Compound  Symmetry  System  Functional  Remark  Result
InGa₄P₅  R3m  neutral V_P center (site 5 of 5), vs. pure elements, 30 atoms/cell  DFT (PBEsol)  -  formation energy 3.1 eV
V₄MoPt₅(110)  P4/mmm  t_film = 3.8 Å  DFT (PBEsol)  -  work function 4.8 eV
AgNCO  P2₁/m  Re_Ag center, substituted fraction x = 1/8  r2SCAN+rVV10  doubtful: the result may have an error that comes from the set-up or the analysis  largest spin moment on one atom 2.010 μB
FeTi2O5  P-1  N substituting for O (next to 2 Fe and 2 Ti), 1 in 20  AM05  doubtful  net spin moment of the cell 0.030 μB; largest spin moment on one atom 3.628 μB
CsKTi₂O₁₂I₂  C2  -  DFT (PBEsol)  -  electron effective mass 0.77 m_e
CuMn2InSe4  I-42m  neutral Mn-on-Se antisite, 32-atom cell  optPBE-vdW  doubtful: the moment doesn't fit the electron count, so bands are partly filled on this k-mesh  net spin moment of the cell 4.338 μB; largest spin moment on one atom 4.044 μB
Pd8Cd3Ga  P1  -  PET-OMat-S (machine-learned potential)  -  formation energy -0.4 eV/atom
TaPtSSe₃  P3m1  Cl_Se center (site 3 of 3), substituted fraction x = 1/12  r2SCAN+D3(BJ)  -  substitution energy 0.3 eV
Na₂TiTeO₆  R3  neutral V_Te center, 40-atom host supercell  DFT (LDA)  -  net spin moment of the cell 6.001 μB; largest spin moment on one atom 0.774 μB
NbW3Mo8  Cmmm  -  hybrid DFT (HSE06)  -  formation energy 0.0 eV/atom
V₂Nb₃Ta₂C₇  R3m  -  r2SCAN+SOC  -  density of states within about 0.4 eV of the Fermi level 0.407 states/eV per atom
Ga₃Al₃P₄As₂  Pm  Se_As center (next to 1 Al and 3 Ga), substituted fraction x = 1/4  DFT (r2SCAN)  -  lattice constant a 6.818 Å; lattice constant b 3.935 Å; lattice constant c 9.523 Å; mean distance from the doped site to its 4 nearest neighbours 2.539 Å; change in volume per atom 0.508 %